Calculated properties

crystal  symmetry  functional  remark  result
Ga2BiSbO8  Immm  DFT-PBEsol  -  formation energy -1.46 eV per atom
InBiSb₂Se₂Te₄  Pm  r²SCAN+D3(BJ)  without LO-TO splitting  ω_max(Γ) 179 cm^-1